Q: What does EV93 give for Sc2S2Te (Immm)?
A: The directionally averaged hole effective mass (harmonic mean) is 0.303 mₑ.

Q: What does rev-vdW-DF2 give for Al₂Se₅ (C2/m) (at a pressure of 3 GPa)?
A: The directionally averaged hole effective mass (harmonic mean) is 0.758 mₑ.

Q: What does r2SCAN give for CdMnTe₂ (Cm) ((001) plane strained biaxially by +2%)?
A: The directionally averaged hole effective mass (harmonic mean) is 0.369 mₑ, the maximum atom-resolved spin moment is 4.402 μ_B, the strain energy is 5.559 meV atom⁻¹ and the average in-plane stress (tensile positive) is 1.353 GPa.

Task: estimate the r2SCAN result for Hg₂Zn₅S₄Se₃ (R3m) (remark: doubtful: the gap is so narrow that the bands may be inverted).
Answer: directionally averaged hole effective mass (harmonic mean) 0.268 mₑ

Q: What does PBEsol give for silver tantalate (AgTaO₃) (Pm3̄m) (fixed KTaO₃ cell)?
A: The directionally averaged hole effective mass (harmonic mean) is 1.618 mₑ, the VRH shear modulus G is 87.51 GPa, the E_Hill is 228.7 GPa, the C11 is 404.4 GPa and the C12 is 93.68 GPa.

Q: What does r2SCAN give for tristrontium aluminate (Sr₃Al₂O₆) (I4/mmm) ((100) plane strained biaxially by +1.2%)?
A: The directionally averaged hole effective mass (harmonic mean) is 1.092 mₑ, the strain energy is 1.943 meV atom⁻¹ and the average in-plane stress (tensile positive) is 2.113 GPa.

Q: What does revTPSS give for SiI3At (Pmn21) (at 6 GPa)?
A: The directionally averaged hole effective mass (harmonic mean) is 0.605 mₑ.

Q: What does r²SCAN+rVV10 give for RbAuF₆ (R3̄)?
A: The directionally averaged hole effective mass (harmonic mean) is 4.406 mₑ.

Task: estimate the LAK result for Be₈CoIrAl₂ (P4̄m2) (-0.5% [100] uniaxial strain).
Answer: directionally averaged hole effective mass (harmonic mean) 0.300 mₑ

Q: What does LDA give for Al4TeSe5 (C2)?
A: The directionally averaged hole effective mass (harmonic mean) is 1.025 mₑ.

Q: What does r2SCAN give for Li₄OBr₂ (I4/mmm) ((110) plane strained biaxially by -1%) (remark: doubtful)?
A: The directionally averaged hole effective mass (harmonic mean) is 1.845 mₑ.

Task: estimate the OFR2 result for MgCd3S2Se2 (R3m) (remark: doubtful: the gap is so narrow that the bands may be inverted).
Answer: directionally averaged hole effective mass (harmonic mean) 0.564 mₑ